film of AlGaN2(100) [wurtzite (11-20)] on BeTe(110) by r²SCAN+rVV10 => work of separation 1.03 J/m², shortest distance across 1.60 Å, interface dipole -0.40 eV
WS2 monolayer/amorphous Sc0.7La0.3O1.5 interface by r²SCAN with hybrid band edges (remark: a learned potential made the glass; this method failed its lab check) => electron barrier 3.158 eV, hole barrier 0.491 eV
junction between Ge and Si, strained to Ge (110) by HSE06+SOC => electron barrier from the first layer into the second -0.447 eV, hole barrier from the first layer into the second 0.576 eV, theoretical first layer's gap 0.716 eV, theoretical second layer's gap 0.845 eV; vs lab value: the interface of Ge with Si (amorphous): conduction band offset = 0.5 eV (Si's edge is the higher, film, a-Si/a-Ge, from optical gaps and measured zero valence offset); the interface of Si with Ge: valence band offset = 0.22 eV (in size, 298 K, n-Ge on p-Si heterojunction, capacitance-voltage)
amorphous HfO2–crystalline Ta3V interface, with 4.5 O/nm² at the interface by r²SCAN with HSE06 band edges (remark: a learned potential made the glass; doubtful) => hole barrier 3.926 eV